First-principles data

PBEsol predicts that Cu4Lu4O4SSe3 (P4mm) (remark: doubtful) has a static dielectric constant of 21.2. r2SCAN predicts that MgZn3S2Se2 (Amm2) has a static dielectric constant of 8.5.